The initial uptake of HfCl4 after the inhibitor bis(dimethylamino)dimethylsilane (100 Pa; a full layer wherever it stays) on pristine Cu(111) against a methylated amorphous SiO2 model of SiOCH bearing 2.8 Si-CH3 and 1.4 OH groups per nm² (precursor at 10 Pa) was studied in transition-state theory on r2SCAN+rVV10 (no better than guessing on published processes) (remark: this method missed its lab check on sticking probabilities; first steps on ideal surfaces, not a film's selectivity; one patch of a glass that a learned potential made; the limits are for a further step that takes 1 s or no time; the slab may have a lower form; this approach missed its lab check on selectivity), where its lower limit of log10 of the uptake-rate ratio Cu(111)/SiOCH at 150 °C equals 3.0, its lower limit of log10 of the uptake-rate ratio Cu(111)/SiOCH at 250 °C equals 0.1, its lower limit of log10 of the uptake-rate ratio Cu(111)/SiOCH at 350 °C equals -1.8, its upper bound of log_10(r_Cu(111)/r_SiOCH), r = uptake rate, at 150 °C equals 6.1, its upper bound of log_10(r_Cu(111)/r_SiOCH), r = uptake rate, at 250 °C equals 5.7 and its upper bound of log_10(r_Cu(111)/r_SiOCH), r = uptake rate, at 350 °C equals 5.3.